{"formula": "BiInSe3", "case": "two-dimensional (2D) nanosheet, +3.6% in-plane uniaxial strain perpendicular to the shortest lattice vector", "xc": "DFT (LDA)", "electron affinity [eV]": 5.39}
{"formula": "rhombohedral CaTi4S8", "sg": "#166", "case": "[11-20] axis strained uniaxially by +2%", "xc": "rSCAN", "computed band gap [eV]": 0.00}
{"formula": "cubic Ba2SnTiO6", "sg": "#225", "xc": "GW (G0W0@PBEsol)", "computed band gap [eV]": 4.32}
{"formula": "Fe2CoNi", "sg": "P4/mmm", "case": "-2.25% uniaxial strain along [100]", "xc": "DFT-PBE", "density of states at the Fermi level [states/eV per atom]": 1.147, "mean Fermi velocity [10⁵ m/s]": 2.988, "spin polarisation near the Fermi level [%]": -31.40, "largest spin moment on one atom [μB]": 2.483}